Simulation summary

r²SCAN+rVV10 predicts that polar orthorhombic (Pca21) HfO2 with La on 12.5% of the cation sites and Mo on 6.25% of the cation sites (stress-free, one quasi-random Hf26La4Mo2O64 cell, lowest unconstrained path found for polarization reversal in 32 formula units) has a volume per cation site (at the transition state) of 34.95 Å³ and a calculated band gap (at the transition state) of 2.30 eV.
r²SCAN+rVV10 predicts that Bi-doped polar orthorhombic ZrO2 (Pca2₁) with Bi on 6.25% of cation sites and charge-compensating vacancies on 1.56% of O sites (all stresses relaxed to zero, one SQS model Zr30Bi2O63, homogeneous (not domain-wall) switching with polar and spacer layers swapped) has a volume per cation site (at the transition state) of 34.48 Å³ and a calculated band gap (at the transition state) of 3.14 eV.
r²SCAN+rVV10 gives tetragonal (P42/nmc) Hf0.5Zr0.5O2 with Nd on 12.5% of the cation sites and compensating vacancies on 3.12% of the O sites (stress-free, one quasi-random Hf14Zr14Nd4O62 cell) a volume per cation site of 34.10 Å³.
r²SCAN+rVV10 gives polar orthorhombic (Pca21) ZrO2 with Lu on 3.12% of the cation sites and Ta on 3.12% of the cation sites (zero stress, single Zr30LuTaO64 SQS, homogeneous polarization switching via the tetragonal phase) a volume per cation site (at the transition state) of 33.99 Å³ and a calculated band gap (at the transition state) of 4.32 eV.
r²SCAN+rVV10 gives Ni-doped polar orthorhombic HfO2 (Pca2₁) with Ni on 9.38% of cation sites and charge-compensating vacancies on 4.69% of O sites (zero pressure, single Hf29Ni3O61 SQS realization, uniform (no nucleation or domain walls) switching via Pbcm with through-plane O displacement past the cations) a volume per cation site (at the transition state) of 32.12 Å³ and a calculated band gap (at the transition state) of 1.89 eV.
r²SCAN+rVV10 gives AlN (wurtzite), Sc content 16.7% of cation sites (ε = -1% (biaxial), (0001) film, Al40Sc8N48 SQS supercell, collective wurtzite-to-wurtzite inversion via the layered-hexagonal geometry) a volume per cation site (at the transition state) of 19.29 Å³, a c/a ratio (at the transition state) of 1.428 and a calculated band gap (at the transition state) of 2.41 eV.
r²SCAN+rVV10 predicts that vacancy-compensated Al-doped ZrO2 (monoclinic, P21/c) with 6.25% Al on cation sites and 1.56% vacancies on O sites (epitaxially strained to the (001) plane of the polar phase at +3% biaxial strain, in its own lowest-energy orientation, single Zr30Al2O63 SQS) has a volume per cation site of 35.39 Å³ and a mean in-plane stress (positive if tensile) of 4.1 GPa.
r²SCAN+rVV10 predicts that Sc-doped polar orthorhombic Hf0.5Zr0.5O2 (Pca2₁) with Sc on 18.8% of cation sites and charge-compensating vacancies on 4.69% of O sites (relaxed lattice parameters and positions (zero stress), one Hf13Zr13Sc6O61 SQS, no configurational averaging) (remark: the polar phase is strongly distorted; a more distorted form of the stress-free polar phase is lower) has a volume per cation site of 33.20 Å³ and a mean polar displacement of the anions from their fluorite sites of 0.188 Å.
r²SCAN+rVV10 gives antipolar orthorhombic (Pbca) ZrO2 with Ca on 3.12% of the cation sites and compensating vacancies on 1.56% of the O sites (clamped to the polar phase's (001) plane at +3% biaxial strain, in its own lowest orientation, one quasi-random Zr31CaO63 cell) a volume per cation site of 34.84 Å³ and a mean in-plane stress (positive if tensile) of 9.5 GPa.
r²SCAN+rVV10 predicts that polar orthorhombic (Pca21) Hf0.5Zr0.5O2 with Ge on 6.25% of the cation sites ((111) film at 0% biaxial strain, one quasi-random Hf15Zr15Ge2O64 cell) has a volume per cation site of 33.39 Å³, a mean polar displacement of the anions from their fluorite sites of 0.242 Å and a mean in-plane stress (positive if tensile) of -0.5 GPa.
r²SCAN+rVV10 predicts that P42/nmc tetragonal HfO2, Ba on 3.12% of cation sites, compensating O vacancies on 1.56% of O sites (epitaxially strained to the (111) plane of the polar phase at 0% biaxial strain, in its own lowest-energy orientation, single Hf31BaO63 SQS) (remark: the tetragonal cell is distorted, and is tetragonal only on average) has a volume per cation site of 33.19 Å³ and a mean in-plane stress (positive if tensile) of -0.7 GPa.
r²SCAN+rVV10 predicts that Hf0.5Zr0.5O2 (polar orthorhombic, Pca2_1) with Al on 6.25% of cation sites and O-site vacancies of which 1.56% of O sites are compensating and 3.12% uncompensated (zero stress, single Hf15Zr15Al2O61 SQS, homogeneous polarization switching via the tetragonal phase) has a volume per cation site (at the transition state) of 33.20 Å³ and a calculated band gap (at the transition state) of 1.20 eV.